Calculated properties

Q: What does r2SCAN on HSE06 geometries give for an arsenic–aluminum defect pair (AsSi–AlSi) in α-quartz silica (charge -1, spin 1/2, about C1 symmetry, nucleus: O with 1 Si at 1.61 Å and 1 As at 1.75 Å, 1.75 Å from the atom with the most spin) (remark: this charge is never the stable one; in a test radical the isotropic part was over 25% off the all-electron value)?
A: The isotropic ¹⁷O hyperfine coupling a is -32.9 MHz and the axial ¹⁷O hyperfine coupling b (A∥ = a + 2b) is -7.49 MHz.

Q: What does PBEsol on HSE06 geometries give for a vacancy–nitrogen defect pair (VO–NO) in o-hafnium oxide (Pca21) (charge 0, spin 1/2, on the O site with 3 Hf at a mean 2.10 Å and the O site with 4 Hf at a mean 2.18 Å, about C1 symmetry, nucleus: O with 3 Hf at 2.04 to 2.13 Å, 3.23 Å from the atom with the most spin) (remark: the electron may be partly the host's own)?
A: The isotropic ¹⁷O hyperfine coupling a is -12.8 MHz, the axial ¹⁷O hyperfine coupling b (A∥ = a + 2b) is -3.54 MHz, the quadrupole coupling eQVzz/h of ¹⁷O is 1.21 MHz and the net spin on the atom (in its Voronoi cell) is 0.050 electrons.